Compound  Symmetry  Case  Functional  Remark  Result
a-In–Ga–Zn–O with cation ratio In:Ga:Zn = 3:2:1  -  O atom (bonded to 1 In, 2 Ga and 1 Zn; 2.93 Å from the defect) at interstitial H (charge -1; as H on metal; nearest metals In at 1.8 Å, Ga at 2.0 Å, Zn at 2.0 Å, Ga at 2.8 Å and Ga at 3.1 Å)  HSE06 on r2SCAN geometries  such values missed their lab check; a learned potential made the glass; usually not the lowest form at this charge  C_Q(¹⁷O) 2.33 MHz
monoclinic HfO2  P21/c  complex formed by a Ta dopant on a Hf site and a Mg dopant on a Hf site (Ta_Hf–Mg_Hf), charge -2, spin 1/2, about C1 symmetry, nucleus: Hf with 7 O at 2.05 to 2.24 Å, 3.43 Å from the atom with the most spin  DD-PBE0 on HSE06 geometries  -  atomic spin population (Voronoi partitioning) 0.008 electrons
sandwich of non-crystalline SiO2 between molybdenum (110) slabs enriched in oxygen by 1.8 atoms per nm²  -  Si atom (bonded to 4 O at 1.57 to 1.67 Å; 3.0 Å from the defect's centre; 4.5 Å into the amorphous SiO2 from the electrode's outer plane) at Mg on Si's site (3.2 Å into the amorphous SiO2 from the electrode's outer plane) in a stack  r2SCAN ΔSCF  atoms' shifts narrowly missed their lab check; one small model of the interface; the stack has a lower, rebuilt form; includes a wider rearrangement of the stack; the frozen core made Si's shifts 12% too large in test molecules  Si 2p BE shift vs. the same atom without the defect -0.60 eV
gaseous FeCl(CO)4  -  name: tetracarbonylchloroiron  G0W0@ωB97X-D3(BJ)//ωB97X-D3(BJ)  not checked against measurements  binding energy of occupied level 7 counted down from the HOMO, degenerate levels counted once 9.9 eV; binding energy of occupied level 8 counted down from the HOMO, degenerate levels counted once 10.5 eV; binding energy of occupied level 9 counted down from the HOMO, degenerate levels counted once 10.6 eV; binding energy of occupied level 10 counted down from the HOMO, degenerate levels counted once 10.8 eV; binding energy of occupied level 11 counted down from the HOMO, degenerate levels counted once 11.0 eV; binding energy of occupied level 12 counted down from the HOMO, degenerate levels counted once 11.4 eV
CO2/D0_23-ZrAl3(110) (Al-terminated)  -  -  detailed balance with unit sticking on rev-vdW-DF2  this method missed its lab check on binding energies  log₁₀ of the desorption rate coefficient in s⁻¹ at 200 °C 5.7; log₁₀ of the desorption rate coefficient in s⁻¹ at 300 °C 7.5; log₁₀ of the desorption rate coefficient in s⁻¹ at 400 °C 8.8
amorphous-phase ZrSiO4  -  reaction Si-O + NH3 → Si-NH2 + H-O of one molecule with one Si-O bond, at one 1.64 Å bond picked for a low transition state, with the attacked Si bonded to 4 O, and the leaving O to 1 Si and 2 Zr at angles of 100° and 137° to the bond  r2SCAN+rVV10  a learned potential made the glass; other bonds change too  change in zero-point energy on forming the prereaction complex from the gas-phase molecule and the empty glass 0.13 eV; ZPE correction to the TS energy (relative to the gas-phase molecule and the empty glass) 0.01 eV; reaction-energy zero-point correction ΔZPE (free gas and pristine glass as reference) 0.09 eV
α-Al2O3  R-3c  Ge on Al's site next to La on Al's site, charge +2, spin 1/2, about C1 symmetry, nucleus: Ge with 6 O at 1.87 to 1.94 Å, part of the defect, 5.34 Å from the atom with the most spin  r2SCAN on HSE06 geometries  -  ⁷³Ge NQCC (eQV_zz/h) -4.27 MHz; atomic spin population (Voronoi partitioning) 0.000 electrons
the reaction SiCl2I2* → SiClI2* + Cl* on Si-terminated HfSi(210) (axes b < c < a)  -  -  rev-vdW-DF2  this method missed its lab check; a pose with a barely broken bond is lower; it probably has a faster way to split  forward barrier Ea,fwd, referenced to the adsorbed reactant 0.15 eV
InAlP2 (P-4m2) with Mg on 6.25% of the In sites (6.8×10²⁰ cm⁻³)  -  ordered alloy, periodic array of neutral dopants, at the undoped r2SCAN lattice, no spin-orbit coupling  HSE06 on r2SCAN geometries  not checked against measurements  distance of EF below the VB edge 0.220 eV; EC − EF 2.471 eV
Hf adatom at a close-packed Nb(110) step  -  -  transition-state theory on RPBE with PBEsol's prefactor  the same calculation in r2SCAN+rVV10 missed its lab check on barriers; the slab's magnetism may be an artefact  on-terrace surface-diffusion hopping rate per path at 25 °C 3e+08 s⁻¹; on-terrace surface-diffusion hopping rate per path at 100 °C 1.5e+09 s⁻¹; on-terrace surface-diffusion hopping rate per path at 250 °C 9.8e+09 s⁻¹; on-terrace surface-diffusion hopping rate per path at 400 °C 2.7e+10 s⁻¹
bromellite (BeO)  -  Se dopant on an O site (Se_O), with the pure elements as reservoirs  HSE06  not checked against measurements  formation energy (EF = Eg/2) 8.54 eV; favoured charge state with the Fermi energy at the middle of the band gap 0.00 e; charge-state +4 formation energy (EF at the VB maximum) 2.91 eV; charge-state +2 formation energy (EF at the VB maximum) 4.53 eV; charge-state +1 formation energy (EF at the VB maximum) 6.33 eV; charge-state 0 formation energy (EF at the VB maximum) 8.54 eV
a-InZnO (In:Zn = 1:3)  -  O atom (bonded to 1 In and 2 Zn; to 1 In and 3 Zn without the defect; 3.05 Å from the defect) at an O vacancy (charge 0; the missing O was bonded to 1 In and 3 Zn; nearest metals Zn at 1.5 Å, Zn at 1.5 Å, In at 2.1 Å, Zn at 2.5 Å and Zn at 3.0 Å)  LAK on r2SCAN geometries  such values missed their lab check; a learned potential made the glass; it may ionize in a larger cell  C_Q(¹⁷O) 3.27 MHz